Calculated properties

## TiPd$_4$Pt in Cmmm
DFT-r2SCAN results
mean atoms-in-molecules (AIM) charge on Ti: 1.65 e
mean atoms-in-molecules (AIM) charge on Pd: -0.24 e
mean atoms-in-molecules (AIM) charge on Pt: -0.69 e

## alpha-MgPd$_3$
DFT-r2SCAN results
mean atoms-in-molecules (AIM) charge on Mg: 1.62 e
mean atoms-in-molecules (AIM) charge on Pd: -0.54 e

## YbAuSb in P63mc
DFT-r2SCAN results
mean atoms-in-molecules (AIM) charge on Yb: 1.43 e
mean atoms-in-molecules (AIM) charge on Au: -0.95 e
mean atoms-in-molecules (AIM) charge on Sb: -0.47 e

## Ca$_2$GaN in P2$_1$/m
DFT-r2SCAN results
mean atoms-in-molecules (AIM) charge on Ca: 1.38 e
mean atoms-in-molecules (AIM) charge on Ga: -0.74 e
mean atoms-in-molecules (AIM) charge on N: -2.02 e

## Sr$_2$Pd$_3$As$_3$ in Immm
DFT-r2SCAN results
mean atoms-in-molecules (AIM) charge on Sr: 1.43 e
mean atoms-in-molecules (AIM) charge on Pd: -0.41 e
mean atoms-in-molecules (AIM) charge on As: -0.54 e

## CrF3 in Fd-3m
r²SCAN+U results
mean atoms-in-molecules (AIM) charge on Cr: 2.10 e
mean atoms-in-molecules (AIM) charge on F: -0.70 e

## Cu$_5$Zn$_4$Te$_3$O$_{18}$ in C2/c
r²SCAN+U results
mean atoms-in-molecules (AIM) charge on Cu: 1.27 e
mean atoms-in-molecules (AIM) charge on Zn: 1.38 e
mean atoms-in-molecules (AIM) charge on Te: 3.41 e
mean atoms-in-molecules (AIM) charge on O: -1.23 e

## KLiSrI4 in P21/m
r²SCAN+rVV10 results
mean atoms-in-molecules (AIM) charge on K: 0.85 e
mean atoms-in-molecules (AIM) charge on Li: 0.88 e
mean atoms-in-molecules (AIM) charge on Sr: 1.57 e
mean atoms-in-molecules (AIM) charge on I: -0.82 e